{"formula": "barium copper phosphide (Ba2Cu3P4)", "sg": "Ibam", "case": "(110) surface plane, outermost layer P, subsurface 2 Cu", "xc": "r²SCAN", "WF [eV]": 3.8}
{"formula": "LaOS", "sg": "Cmce", "case": "oxygen vacancy (V_O)", "xc": "r²SCAN with HSE06 band edges", "(+2/0) level relative to the valence band maximum [eV]": 0.27, "(+2/0) level's depth below the conduction band minimum [eV]": 2.23}
{"formula": "m-zirconium oxide", "case": "vacancy–vacancy defect pair (V_O–V_O)", "xc": "HSE06", "(+4/+3) level relative to the valence band maximum [eV]": 3.32, "(+4/+3) level's depth below the conduction band minimum [eV]": 1.88, "(+3/+2) level relative to the valence band maximum [eV]": 3.53, "(+3/+2) level's depth below the conduction band minimum [eV]": 1.67, "(+2/+1) level relative to the valence band maximum [eV]": 3.75, "(+2/+1) level's depth below the conduction band minimum [eV]": 1.46}
{"formula": "Li6NBr3", "sg": "Ibca", "case": "bromine vacancy (V_Br), 8d site (0.25, 0.23, 0)", "xc": "r²SCAN with HSE06 band edges", "zero-phonon line energy E_ZPL for capture of a hole by the defect with charge 0 [eV]": 2.37, "relaxation energy for hole capture in charge state 0 [eV]": 0.85, "mean energy of the phonons coupled to hole capture by a centre of charge 0 [meV]": 41, "lower limit on the Huang–Rhys factor for hole capture by a center of charge 0": 20.7, "classical barrier ΔE_b for non-radiative hole capture in the 0 charge state [eV]": 0.69, "peak emission energy E_em for hole capture at charge 0 (if radiative) [eV]": 1.52}
{"formula": "Zn2Si2AsP3", "sg": "C2", "case": "silicon vacancy (V_Si), growth conditions most conducive to defect formation", "xc": "r²SCAN with HSE06 band edges", "remark": "further charges may be stable", "defect formation energy at the valence band maximum (q = +2) [eV]": 1.43, "defect formation energy at the valence band maximum (q = +1) [eV]": 1.76, "defect formation energy at the valence band maximum (q = 0) [eV]": 2.41, "defect formation energy at the valence band maximum (q = -1) [eV]": 4.18, "defect formation energy at the valence band maximum (q = -2) [eV]": 5.67, "defect formation energy at the valence band maximum (q = -3) [eV]": 7.25}
{"formula": "3C-silicon carbide", "case": "nitrogen–vacancy defect pair (N_C–V_Si)", "xc": "HSE06", "remark": "v_Si can rearrange into a lower defect", "binding energy E_b (E_F = E_v + E_g/2, positive if bound) [eV]": 1.48, "binding energy E_b (n-type limit, E_F = E_c, positive if bound) [eV]": 2.39, "binding energy E_b (neutral defects, positive if bound) [eV]": 2.59}
{"formula": "α-iron tetraphosphide", "case": "small hole polaron", "xc": "r²SCAN", "remark": "no self-trapped carrier was found", "self-trapping energy [eV]": 0.00}
{"formula": "diamond cubic silicon", "sg": "Fd-3m", "case": "carbon–oxygen defect pair (C_i–O_i)", "xc": "r²SCAN", "(+1/0) level relative to the valence band maximum [eV]": 0.18}
{"formula": "BiTiNbO6", "sg": "P1", "xc": "r²SCAN", "ΔE_f [eV/atom]": -2.6}
{"formula": "praseodymium oxybromide (PrOBr)", "sg": "P4/nmm", "case": "zirconium at the praseodymium position (Zr_Pr), growth conditions most conducive to defect formation", "xc": "r²SCAN+rVV10 with HSE06 band edges", "formation energy (E_F = E_g/2) [eV]": -0.27}
{"formula": "copper niobium oxide (CuNb13O33)", "sg": "C2/m", "case": "(100) surface plane, outermost layer half a plane of O, subsurface Nb, O, half a plane of O, NbO, O, half a plane of O and NbO2, from the bulk band edges", "xc": "r²SCAN", "ionisation energy [eV]": 5.0}
{"formula": "ZrP2S6", "sg": "P42/m", "case": "chlorine at the sulfur position (Cl_S), Wyckoff 8k, (x, y, z) = (0.21, 0.31, 0.18), lowest defect E_f over the allowed chemical potential range", "xc": "r²SCAN with HSE06 band edges", "defect formation energy at the valence band maximum (q = +1) [eV]": -0.25, "defect formation energy at the valence band maximum (q = -1) [eV]": 3.07}
{"formula": "Ti3C2O", "sg": "C2/m", "xc": "r²SCAN", "theoretical band gap [eV]": 0.0}
{"formula": "diamond-cubic Ge", "sg": "Fd-3m", "case": "Ga on Ge's site next to N on Ge's site", "xc": "HSE06", "binding energy E_b (Ga_Ge⁻¹ + N_Ge⁺¹ ⇌ (Ga_Ge–N_Ge)⁰, positive if bound) [eV]": 0.87, "binding energy E_b (Ga_Ge⁻¹ + N_Ge⁰ ⇌ (Ga_Ge–N_Ge)⁻¹, positive if bound) [eV]": 0.57, "binding energy E_b (Ga_Ge⁻¹ + N_Ge⁻¹ ⇌ (Ga_Ge–N_Ge)⁻², positive if bound) [eV]": 0.26}
{"formula": "Si2(CN2)N2", "sg": "Aea2", "case": "copper in an interstitial position (Cu_i)", "xc": "r²SCAN with HSE06 band edges", "remark": "further charges may be stable", "zero-phonon line energy E_ZPL for capture of a hole by the defect with charge -1 [eV]": 3.31, "relaxation energy for hole capture in charge state -1 [eV]": 0.97, "mean energy of the phonons coupled to hole capture by a centre of charge -1 [meV]": 114, "lower limit on the Huang–Rhys factor for hole capture by a center of charge -1": 8.5, "classical barrier ΔE_b for non-radiative hole capture in the -1 charge state [eV]": 1.40, "peak emission energy E_em for hole capture at charge -1 (if radiative) [eV]": 2.33}
{"formula": "Ca2I3Br", "sg": "P-3m1", "xc": "r²SCAN+rVV10", "energy above the hull (EAH) [meV/atom]": 7, "E_coh per atom [eV/atom]": 3.67, "crystal density [g/cc]": 3.87, "formation energy per atom including spin-orbit coupling [eV/atom]": -1.938}